We ran SevenNet-0+D3(BJ) (machine-learned potential) on trigonal In$_2$Ga$_2$Se$_3$Te in No. 156 and found that its formation energy from the elements is -0.45 eV/atom.

We ran LDA on ThPd2Ge2 in I4/mmm and found that its formation energy from the elements is -0.86 eV/atom.

When hexagonal zinc carbide ZnC$_6$ in No. 191 is calculated with PBEsol, the formation energy from the elements is 0.19 eV/atom.

When trigonal In$_8$Te$_2$Se$_3$S$_3$ in No. 156 is calculated with MACE-MPA-0+D3(BJ) (machine-learned potential), the formation energy from the elements is -0.46 eV/atom.